Calculated properties

Formula & System & Functional & Remark & Result \\
\hline
O vacancy in a stack of orthorhombic Hf0.5Zr0.5O2 between TiN(111) electrodes & orthorhombic Hf0.5Zr0.5O2 side of interface 2, 3.6 Å from the outer electrode plane, site with 2 Hf and 1 Zr nearest neighbors, sheet density 6.3×10¹³ cm⁻² & LAK & one site in one model & number of electrons transferred from the defect to the electrode (Bader) 0.02 \\
transformation of HF plus Si(OH)2(NHSiH3)2 into SiH3(NH2) plus SiF(OH)2(NHSiH3) under aqueous conditions & 1 M undissociated species in pure water, implicit solvent only & PBE0-D3(BJ)/SMD//B3LYP-D4 & checked against only a few measurements; the continuum hydrates HF too weakly & Gibbs free energy of reaction at 25 °C -67.1 kJ mol⁻¹ \\